crystal & space group & system & theory & result \\
\hline
W$_2$OF$_8$ & C2/m & - & HISS & calculated minimum vertical band gap 1.716 eV \\
MgCdO2 & R-3m & +2% biaxial strain in the (0001) plane, other dimensions held & DFT-HSE06 & calculated minimum vertical band gap 3.201 eV; E$_{strain}$ 9.042 meV/atom; direction-averaged in-plane stress σ$_{ip}$ (positive for tension) 6.530 GPa \\
BaMg2Sb2O8 & R-3 & on the lattice of BaMg2As2O8 & DD-RSH-CAM+SOC & calculated minimum vertical band gap 5.925 eV \\
KGaAsH & P3m1 & - & evGW0@r²SCAN & calculated minimum vertical band gap 2.327 eV \\
Cd$_2$Hg$_2$SeS$_2$Te & Pm & +1% [010] uniaxial strain & DFT-r2SCAN & calculated minimum vertical band gap 0.145 eV \\
CuCdGaS$_3$ & Cm & - & DFT-HSE06 & calculated minimum vertical band gap 1.412 eV \\
KNaTiF$_6$ & P312 & (10$\bar{1}$0)-plane biaxial strain: +1% & DFT-HSE06 & calculated minimum vertical band gap 7.310 eV \\
SrHSI & P63mc & on the lattice of SrHSBr & DFT-HSE06 & calculated minimum vertical band gap 5.143 eV \\